{"compound": "SrAg2In5", "space_group": "Immm", "system": "(121) surface", "method": "r2SCAN meta-GGA", "surface energy σ [J/m2]": 0.59}
{"compound": "Nb2Ba4O9 (10-13)", "space_group": "P63/m, No. 176", "method": "r2SCAN meta-GGA", "surface energy σ [J/m2]": 0.82}
{"compound": "FeSi-type ZrSb (110)", "method": "r2SCAN meta-GGA", "surface energy σ [J/m2]": 1.18}
{"compound": "LiMg2Ag2", "space_group": "Cmcm", "system": "(001) surface", "method": "r2SCAN meta-GGA", "surface energy σ [J/m2]": 0.88}
{"compound": "Dy2TeSe2", "space_group": "Pnma", "system": "(101) surface", "method": "r2SCAN+rVV10", "surface energy σ [J/m2]": 0.66}
{"compound": "L10 PtNi (100)", "method": "r2SCAN meta-GGA", "surface energy σ [J/m2]": 2.26}
{"compound": "Bi3Sb (0001)", "space_group": "R3m, No. 160", "method": "r2SCAN+rVV10", "surface energy σ [J/m2]": 0.32}
{"compound": "HgAg2SiTe3S (001)", "space_group": "Cm, No. 8", "method": "r2SCAN+rVV10", "surface energy σ [J/m2]": 0.34}
{"compound": "Sr(IO3)2·H2O (110)", "space_group": "P21/c, No. 14", "method": "r2SCAN meta-GGA", "surface energy σ [J/m2]": 0.38}
{"compound": "Zr2NbC2", "space_group": "C2/m", "system": "(20-1) surface", "method": "r2SCAN meta-GGA", "surface energy σ [J/m2]": 1.97}
{"compound": "TbK3F6 (11-1)", "space_group": "P21/c, No. 14", "method": "r2SCAN meta-GGA", "surface energy σ [J/m2]": 0.36}
{"compound": "Sc4S3", "space_group": "I-43d", "system": "(211) surface", "method": "r2SCAN meta-GGA", "surface energy σ [J/m2]": 1.13}
{"compound": "Bi2AsSe (11-26)", "space_group": "R-3m, No. 166", "method": "r2SCAN+rVV10", "surface energy σ [J/m2]": 0.32}
{"compound": "Tb3Au3Ga8", "space_group": "Immm", "system": "(112) surface", "method": "r2SCAN meta-GGA", "surface energy σ [J/m2]": 1.03}
{"compound": "Cd3In2Se6", "space_group": "R3", "system": "(02-21) surface", "method": "r2SCAN+rVV10", "surface energy σ [J/m2]": 0.54}
{"compound": "WC-type ZrSe (21-30)", "method": "r2SCAN meta-GGA", "surface energy σ [J/m2]": 1.57}
{"compound": "ZrFe3", "space_group": "P63/mmc", "system": "(0001) surface", "method": "r2SCAN meta-GGA", "surface energy σ [J/m2]": 2.31}
{"compound": "Ga2Fe3Mn3 (001)", "space_group": "Pmmm, No. 47", "method": "r2SCAN meta-GGA", "surface energy σ [J/m2]": 1.86}
{"compound": "Al10Rh2Sr (100)", "space_group": "Cmcm, No. 63", "method": "r2SCAN meta-GGA", "surface energy σ [J/m2]": 1.08}
{"compound": "monoclinic Al2Lu4O9 (001)", "method": "r2SCAN meta-GGA", "surface energy σ [J/m2]": 1.34}
{"compound": "Ga5P3Te3 (100)", "space_group": "Pmm2, No. 25", "method": "r2SCAN meta-GGA", "surface energy σ [J/m2]": 0.53}
{"compound": "Nb3O (10-11)", "space_group": "R-3c, No. 167", "method": "r2SCAN meta-GGA", "surface energy σ [J/m2]": 2.14}
{"compound": "Al2Ag10Ca (011)", "space_group": "Immm, No. 71", "method": "r2SCAN meta-GGA", "surface energy σ [J/m2]": 0.92}
{"compound": "SnHfTe4 (010)", "space_group": "Cmc21, No. 36", "method": "r2SCAN+rVV10", "surface energy σ [J/m2]": 0.18}
{"compound": "SmMoO4Cl", "space_group": "C2/m", "system": "(100) surface", "method": "r2SCAN meta-GGA", "surface energy σ [J/m2]": 0.52}
{"compound": "InY4N3 (10-13)", "space_group": "P63/mmc, No. 194", "method": "r2SCAN meta-GGA", "remark": "perhaps lowered by a distortion", "surface energy σ [J/m2]": 1.48}
{"compound": "Rb2Te2", "space_group": "P-62m", "system": "(11-20) surface", "method": "r2SCAN+rVV10", "surface energy σ [J/m2]": 0.24}
{"compound": "GaGe2Sb", "space_group": "I-42d", "system": "(001) surface", "method": "r2SCAN+rVV10", "surface energy σ [J/m2]": 0.85}
{"compound": "Ru3Mg2O8 (111)", "space_group": "C2/m, No. 12", "method": "r2SCAN meta-GGA", "remark": "may be polar", "surface energy σ [J/m2]": 1.12}
{"compound": "InBi", "space_group": "Fm-3m", "system": "(111) surface", "method": "r2SCAN+rVV10", "surface energy σ [J/m2]": 0.54}
{"compound": "Ga3Fe6Mn (10-2)", "space_group": "P21/m, No. 11", "method": "r2SCAN meta-GGA", "surface energy σ [J/m2]": 1.41}
{"compound": "LaMoO4", "space_group": "C2/c", "system": "(021) surface", "method": "r2SCAN+rVV10", "surface energy σ [J/m2]": 1.03}